Calculated properties

- zinc-blende GaSb (F-43m), Cd substituting for Ga, 6.25% Cd: DFT-r2SCAN unit cell dimension a 6.149 Å, average nearest-neighbor distance at the 4-coordinate dopant site 2.759 Å, volumetric strain based on volume per atom 0.760 %
- In$_3$AlP$_3$Sb (Amm2): DFT-r2SCAN unit cell dimension a 4.229 Å, unit-cell edge length b 8.402 Å, cell parameter along the c axis 11.94 Å, density ρ 4.587 g cm⁻³, average distance from each atom to its closest neighbor 2.498 Å, mean nearest-neighbour (NN) distance of phosphorus for a coordination number of 4 2.546 Å
- Ti (titanium) (Cmmm), ε$_{biaxial}$ = +3%, strain plane (10$\bar{1}$0): DFT-PBE unit cell dimension a 4.717 Å, unit-cell edge length b 7.774 Å, cell parameter along the c axis 2.916 Å
- GaAl$_2$ (C2/m): DFT-PBEsol unit cell dimension a 14.74 Å, unit-cell edge length b 2.936 Å, cell parameter along the c axis 4.844 Å, density ρ 4.102 g cm⁻³, average distance from each atom to its closest neighbor 2.827 Å, ∠(a, c) of the conventional cell 107.2 °